| Formula | Case | Functional | Remark | Result |
|---|---|---|---|---|
| amorphous phase of Ta₂O₅ | reaction Ta-O + HCl → Ta-Cl + H-O of one molecule with one Ta-O bond, at one 1.9 Å bond picked as typical, with the attacked Ta bonded to 6 O, and the leaving O to 2 Ta at an angle of 141° to the bond, in the product | r²SCAN+rVV10 | a learned potential made the glass; other bonds change too; the molecule splits at another bond first; the attacked bond doesn't fully break | Bader effective charge of the Ta being attacked 2.89 e; leaving O Bader charge -1.30 e; net Bader charge on the reacting molecule's Cl -0.59 e; AIM charge on the hydrogen atom being transferred 0.67 e |
| amorphous phase of Ta₃N₅ | reaction Ta-N + NH3 → Ta-NH2 + H-N of one molecule with one Ta-N bond, at one 2.04 Å bond picked as typical, with the attacked Ta bonded to 6 N, and the leaving N to 4 Ta at angles of 99°, 112° and 127° to the bond, before the molecule comes | r²SCAN+rVV10 | a learned potential made the glass | Bader effective charge of the Ta being attacked 2.51 e; leaving N Bader charge -1.64 e |